Simulation summary

rhombohedral ordered Mg$_{0.8}$Zn$_{0.2}$Se (R3m, #160) by vdW-DF-cx → calculated bandgap 1.89 eV
CsRb2Na3As2 (R-3m) by r²SCAN → calculated bandgap 0.57 eV
monoclinic ZnSeF (C2, #5) by HSE06 → calculated bandgap 2.81 eV
RhNiAl2 (Cm) by HSEsol → calculated bandgap 0.00 eV
tetragonal YScV$_{2}$O$_{8}$ (I$\bar{4}$m2, #119) by SG4 → calculated bandgap 2.73 eV
AgPS (Pnma), -1.2% biaxial strain in the (001) plane by r²SCAN → calculated bandgap 0.40 eV
MnFe2Pt (I4/mmm) by LDA (remark: not the ground state) → calculated bandgap 0.00 eV
trigonal HfMo$_{4}$Se$_{10}$ (P$\bar{3}$m1, #164), on the lattice of HfSn4Se10 by optB86b-vdW → calculated bandgap 0.00 eV
monteponite (cadmium(II) oxide), +0.8% biaxial strain in the (001) plane by r²SCAN (remark: doubtful: the gap is so narrow that the bands may be crossed or inverted) → calculated bandgap 0.04 eV [observed: unstrained CdO (rocksalt, Fm-3m): band gap = 0.84 eV (300 K, indirect)]
cubic carbon disulphide (Pa$\bar{3}$, #205) by rSCAN → calculated bandgap 3.70 eV
tetragonal Mg$_{4}$Mn$_{4}$Si$_{3}$Ge (I4mm, #107), +0.5% uniaxial strain along [110] by PBEsol (remark: not the ground state) → calculated bandgap 0.00 eV
hexagonal Ti3AuN (P63/mmc) by HSE06 → calculated bandgap 0.00 eV
orthorhombic FeRu$_{3}$Ga$_{12}$ (Amm2, #38), +1.2% biaxial strain in the (001) plane by HSE06 → calculated bandgap 0.82 eV
hexagonal AgCuSn (P$\bar{6}$m2, #187) by PBEsol → calculated bandgap 0.00 eV
hexagonal C$_{6}$N$_{6}$O$_{3}$ (P6$_{3}$/m, #176), at 1 GPa by HSE06+D3(BJ) → calculated bandgap 3.60 eV
hexagonal ordered Ba$_{0.5}$Ca$_{0.5}$As (P$\bar{6}$m2, #187), +2% uniaxial strain along [1-100] by HSEsol+SOC → calculated bandgap 0.43 eV
hexagonal Mo$_{3}$N (P6$_{3}$22, #182) by rev-vdW-DF2 → calculated bandgap 0.00 eV
orthorhombic Ge$_{2}$C (Imm2, #44) by r²SCAN → calculated bandgap 0.00 eV
CuAgGa2Se2Te2 (P1) by HISS → calculated bandgap 1.74 eV
orthorhombic ordered TaMo$_{1.5}$W$_{0.5}$ (Cmmm, #65) by HSE06 → calculated bandgap 0.00 eV
Au2Ga2Se3S (Pm), on the lattice of Au2Al2Se3S by HSE06+D3 → calculated bandgap 1.70 eV
tetragonal Li$_{2}$MgZnAs$_{2}$ (P$\bar{4}$m2, #115), 2 + 2 superlattice by evGW@r²SCAN → calculated bandgap 1.90 eV
orthorhombic iridium monoboride (Cmcm, #63) by HSEsol → calculated bandgap 0.00 eV
orthorhombic ordered Hg$_{0.25}$Cd$_{0.75}$O (Pmmm, #47) by WC → calculated bandgap 0.00 eV
rhombohedral ordered Hg$_{0.4}$Zn$_{0.6}$S (R3m, #160) by HSE06 → calculated bandgap 1.57 eV
C2GeSi7 (R3m) by HISS → calculated bandgap 0.00 eV
anatase hafnium dioxide by PBE0 → calculated bandgap 6.85 eV [observed: HfO2 (amorphous): band gap = 5.7 eV (electron energy loss spectroscopy)]
orthorhombic BaAgZn$_{2}$Ga (Imm2, #44), at 2 GPa by HSE06 → calculated bandgap 0.00 eV
Sr5MgO6 (C2/m), +1% biaxial strain in the (100) plane by HSE06 → calculated bandgap 4.91 eV
trigonal MgBi$_{2}$O$_{6}$ (P$\bar{3}$1m, #162) by HSE12s → calculated bandgap 2.04 eV [observed: MgBi2O6 (phase not stated): band gap = 1.8 eV (approximate, n-type conductor)]
tetragonal ordered MgSe$_{0.25}$Te$_{0.75}$ (I$\bar{4}$2m, #121) by LDA → calculated bandgap 2.20 eV
tetragonal Y$_{2}$ScInN$_{4}$ (P4/mmm, #123), +1.5% biaxial strain in the (001) plane by PBEsol → calculated bandgap 0.00 eV